AgBaIrNi (space group R3m) was studied in r²SCAN, where its D(E) averaged from about 0.2 eV below to about 0.2 eV above E$_F$ equals 0.638 states/eV per atom, its mean Fermi speed equals 2.574 10⁵ m/s, its Drude ħω_p (rms average over x, y and z) equals 2.597 eV, its intraband plasma energy for polarisation parallel to the basal plane equals 2.871 eV, its unscreened plasma frequency along c equals 1.938 eV and its ρ × λ (directional average) equals 28.01 10⁻¹⁶ Ω m².
Within OFR2, HfSe$_4$W (space group C2/m) is found to have a D(E) averaged from about 0.2 eV below to about 0.2 eV above E$_F$ of 0.552 states/eV per atom.
Within GGA-PBEsol, Ag$_2$CoSe$_4$Sn (space group I-4) (remark: not the ground state) is found to have a D(E) averaged from about 0.2 eV below to about 0.2 eV above E$_F$ of 0.386 states/eV per atom, a spin polarization near E$_F$ of -46.73 % and a largest local magnetic moment (spin contribution) of 1.946 μB.
Within DFT-LDA, Br$_6$Cu$_2$Mo (space group R-3) is found to have a D(E) averaged from about 0.2 eV below to about 0.2 eV above E$_F$ of 0.511 states/eV per atom, a spin polarization near E$_F$ of 99.60 % and a largest local magnetic moment (spin contribution) of 1.673 μB.